1. Mo3C2 (R-3c), interstitial O: DFT-r2SCAN binding energy of a single interstitial O atom 1.31 eV, excess volume of the cell with one added O atom over the pristine cell 3.3 Å3, change in total cell magnetisation on addition of one oxygen atom 0.00 μ_B
2. Ti3Nb2Mo (P21/m), interstitial O: DFT-r2SCAN binding energy of a single interstitial O atom 4.94 eV, excess volume of the cell with one added O atom over the pristine cell 6.5 Å3, change in total cell magnetisation on addition of one oxygen atom 0.00 μ_B
3. Sr6Cu3N5 (P42mc), interstitial O: DFT-r2SCAN (remark: may include the filling of a band) binding energy of a single interstitial O atom 2.60 eV
4. Pt5Te4 (P21/c), interstitial O: DFT-r2SCAN binding energy of a single interstitial O atom -0.12 eV, excess volume of the cell with one added O atom over the pristine cell 9.6 Å3, change in total cell magnetisation on addition of one oxygen atom 0.00 μ_B
5. GaGe2Sb (I-42d), interstitial O: r2SCAN+rVV10 (remark: with the framework broken) binding energy of a single interstitial O atom 1.71 eV
6. Zr5NbC5 (C2/m), interstitial O: DFT-r2SCAN binding energy of a single interstitial O atom 6.23 eV, excess volume of the cell with one added O atom over the pristine cell -1.5 Å3, change in total cell magnetisation on addition of one oxygen atom 0.00 μ_B
7. Nb5Ge (Cmmm), interstitial O: DFT-r2SCAN binding energy of a single interstitial O atom 3.65 eV, excess volume of the cell with one added O atom over the pristine cell 8.5 Å3, change in total cell magnetisation on addition of one oxygen atom 0.00 μ_B
8. FeAl6 (Cmcm), interstitial O: revTPSS binding energy of a single interstitial O atom 3.97 eV, excess volume of the cell with one added O atom over the pristine cell 5.3 Å3, change in total cell magnetisation on addition of one oxygen atom 0.00 μ_B
9. Ti2TaC2 (C2/c), interstitial O: DFT-r2SCAN binding energy of a single interstitial O atom 5.19 eV, excess volume of the cell with one added O atom over the pristine cell -1.1 Å3, change in total cell magnetisation on addition of one oxygen atom 0.00 μ_B
10. Hf2TcPd (Fm-3m), interstitial O: DFT-r2SCAN binding energy of a single interstitial O atom 3.04 eV, excess volume of the cell with one added O atom over the pristine cell 8.6 Å3, change in total cell magnetisation on addition of one oxygen atom 0.00 μ_B
11. YRh4Ge6 (I-42m), interstitial O: DFT-r2SCAN binding energy of a single interstitial O atom 1.46 eV, excess volume of the cell with one added O atom over the pristine cell 8.3 Å3, change in total cell magnetisation on addition of one oxygen atom 0.00 μ_B
12. IrB (P-6m2), interstitial O: DFT-r2SCAN (remark: with the framework broken) binding energy of a single interstitial O atom -0.23 eV